First-principles data

[LAK] ZrCoP in Pnma, orthorhombic, DFT-r2SCAN optimised structure, b0 < a0 < c0: ballistic conductance per area (across the (001) plane) = 0.0597 ×10¹⁵ S/m², ballistic conductance per area (across the (100) plane) = 0.0480 ×10¹⁵ S/m², ballistic conductance per area (across the (010) plane) = 0.0757 ×10¹⁵ S/m², ballistic conductance per area (across the (110) plane) = 0.0709 ×10¹⁵ S/m², ballistic conductance per area (across the (101) plane) = 0.0569 ×10¹⁵ S/m², ballistic conductance per area (across the (011) plane) = 0.0731 ×10¹⁵ S/m²
[DFT-HSE06] Ca5Ir in Pnma, orthorhombic, structure optimized with r2SCAN, axes chosen so that b > a > c: ballistic conductance per area (across the (111) plane) = 0.259 ×10¹⁵ S/m²
[DFT-PBEsol] YAg in Pm-3m, cubic, r2SCAN-relaxed structure: ballistic conductance per area (across the (001) plane) = 0.532 ×10¹⁵ S/m², ballistic conductance per area (across the (110) plane) = 0.587 ×10¹⁵ S/m², ballistic conductance per area (across the (111) plane) = 0.605 ×10¹⁵ S/m²
[RPBE] NiAs-type IrSn in P63/mmc, hexagonal (remark: not checked against measurements): ballistic conductance per area (across the (0001) plane) = 0.603 ×10¹⁵ S/m², ballistic conductance per area (across the (10-10) plane) = 0.711 ×10¹⁵ S/m², ballistic conductance per area (across the (11-20) plane) = 0.699 ×10¹⁵ S/m², ballistic conductance per area (across the (10-11) plane) = 0.669 ×10¹⁵ S/m², ballistic conductance per area (mean over all planes) = 0.658 ×10¹⁵ S/m²
[r2SCAN + spin-orbit coupling] SrIr2B2 in Fddd, orthorhombic, r2SCAN-relaxed structure, a < b < c: ballistic conductance per area (across the (111) plane) = 0.176 ×10¹⁵ S/m²